DFT results

| Crystal | Space group | System | experimental value | Method | Remark | Static permittivity |
|---|---|---|---|---|---|---|
| Ca2P2O7 | C2/m, no. 12 | - | Ca2P2O7 (α, P21/c): static permittivity = 7.8 (ceramic, microwave frequency) | DFT-PBEsol | - | 8 |
| Y3Se2SF3 | R32, no. 155 | - | - | DFT-r2SCAN | - | 18 |
| Al6AsN5 | P31m | - | - | DFT-PBEsol | - | 11 |
| Ca3CdO4 (calcium cadmium oxide) | Pmmm, no. 47 | (001)-plane biaxial strain: -1.5%, cell clamped out of plane | - | r²SCAN+D3(BJ)-ATM | - | 13 |
| BaAl2Se4 | Cccm | - | - | DFT-r2SCAN | - | 8 |
| CdPbF6 (cadmium lead fluoride) | R-3, no. 148 | - | - | DFT-r2SCAN | - | 7 |
| chalcopyrite ZnSiAs2 | I-42d, no. 122 | - | - | DFT-r2SCAN | - | 13 |
| ScSbO4 | Cmmm | - | - | DFT-PBEsol | - | 15 |
| CaTa2O6 | C2/m | - | CaTa2O6 (phase not stated): static permittivity = 21.2 (ceramic, microwave frequency) | DFT-PBEsol | - | 14 |
| CsInTe2 | I-4m2 | - | - | DFT-PBEsol | doubtful | 12 |
| SrCaPb2TeSe2S | Pm, no. 6 | - | - | DFT-PBEsol | - | 28 |
| AlPS4 | I-4, no. 82 | - | - | DFT-PBEsol | - | 8 |
| Mg3ZnSe3Te | Cm, no. 8 | - | - | DFT-PBEsol | - | 8 |
| HgMg3S3Se | R3m, no. 160 | - | - | DFT-r2SCAN | - | 9 |
| Cs3PS3 | R3m, no. 160 | under uniaxial strain of -1.5% in the [1-100] direction | - | DFT-PBEsol | - | 9 |
| LaPbO2Br | I4mm, no. 107 | - | - | DFT-PBEsol | - | 18 |
| Mg2CdHgSe4 (magnesium cadmium mercury selenide) | I-42m, no. 121 | - | - | DFT-PBEsol | doubtful | 11 |
| BaSrCaF6 | Imm2 | - | - | r²SCAN+D3(BJ)-ATM | - | 8 |
| Cs3Bi3Te2SSe3 | Cm | - | - | DFT-r2SCAN | - | 43 |
| SrSnWO6 | P312 | - | - | DFT-PBEsol | - | 17 |
| pyrite-type SiN2 | - | under uniaxial strain of -1% in the [111] direction | - | DFT-PBEsol | - | 11 |
| Na2HgCl4 (sodium mercury chloride) | Cmmm, no. 65 | - | - | DFT-PBEsol | - | 7 |
| tetragonal KN3 | I4/mcm | -3% uniaxial strain along [100], other dimensions held | unstrained KN3 (I4/mcm): static permittivity = 6.9 | DFT-PBEsol | - | 5 |
| LaYSe4 | C2/m | - | - | DFT-PBEsol | - | 14 |